When the (0001) trigonal Au7Ag2 surface in #162 (14.2 Å slab) is calculated with OFR2 (remark: doubtful), the work function is 5.0 eV.
We ran r²SCAN on monoclinic Ba3Au4Cu2 in #12 and found that its energy of formation is -0.6 eV/atom.
When the (001) cubic PdHg surface in #198 (10.4 Å slab) is calculated with HSE, the density of states within about 0.2 eV of the Fermi level is 0.220 states/eV per atom.
We ran GGA-PBEsol on Sc6NiZn5 in Cmmm and found that its density of states within about 0.4 eV of the Fermi level is 0.810 states/eV per atom.